r2SCAN+rVV10 gives Sb_Mo defect in a free-standing 2H-MoTe2 monolayer (remark: such values missed their lab check) an ε(0/−1) − E_v of 0.71 eV, an E_c − ε(0/−1) of 0.46 eV, an absolute (0/-1) transition level (vacuum level = 0) of -4.36 eV, an ε(−1/−2) − E_v of 1.53 eV, an E_c − ε(−1/−2) of -0.36 eV and an absolute (-1/-2) transition level (vacuum level = 0) of -3.55 eV.

DFT (r2SCAN) gives a Si(i) center in low quartz (SiO2) (lowest-energy structure taken separately for each charge) (remark: a doubtful state; not checked against measurements) an ε(+2/+1) − E_v of 2.91 eV.